{"formula": "intermetallic NpAlGa", "sg": "P6/mmm, #191", "case": "P6/mmm order with 40% unlike pairs", "xc": "PET-OMat-S (machine-learned potential)", "E_rel (reference: P6/mmm ordering, 20% unlike pairs) [meV atom⁻¹]": -4.564}